Within r2SCAN, interstitial potassium in indium aluminum phosphide (InAl3P4) (space group P-43m, no. 215) (alloy with ordered site occupancies) is found to have a shortest K–Al bond length, q = +1 of 2.68 Å.